First-principles data

r²SCAN on HSE06 geometries run on corundum (Al2O3), Ca_Al-Ga_Al pair, charge 0, spin 1/2, about C1 symmetry, nucleus: O with 2 Al at 1.87 to 1.93 Å, 1 Ga at 1.93 Å and 1 Ca at 2.15 Å, 2.18 Å from the atom with the most spin (remark: in a test radical the isotropic part was over 25% off the all-electron value) finished: ¹⁷O isotropic hyperfine coupling constant = -71.6 MHz, ¹⁷O anisotropic hfi parameter (A∥ − a)/2 = -58.6 MHz
r²SCAN run on amorphous Ga-Zn-O with Ga:Zn = 5:1, Ga atom (bonded to 4 O; 2.98 Å from the defect) at an O vacancy (charge +2; the missing O was bonded to 3 Ga; nearest metals Ga at 1.9 Å, Ga at 2.6 Å, Ga at 2.8 Å, Ga at 3.0 Å and Ga at 3.0 Å) (remark: such values missed their lab check; a learned potential made the glass; includes a lasting rearrangement of the glass) finished: quadrupole interaction constant C_Q of the ⁷¹Ga nucleus = 18.5 MHz, η_Q = 0.48
r²SCAN+rVV10//rev-vdW-DF2 run on the reaction WCl6* + H* → WCl5* + HCl* on W(110) (remark: this method puts whole depositions too far uphill) finished: energy change of the surface reaction, each species adsorbed on its own = -1.48 eV
r²SCAN+rVV10 run on clean Ir(111), band of the Ir-O stretch of O bonded to Ir and Mo (2 modes per cell) at the reacting site before the step MoO2Cl* → MoO2* + Cl* (earlier: MoO2Cl2 dissociates at its bond to Cl), 1.0 nm² surface cell finished: mean internuclear distance r of the bonds taking part in the stretch = 2.120 Å, Cartesian force constant of the bonded pair projected onto the bond axis = 5.6 eV/Å²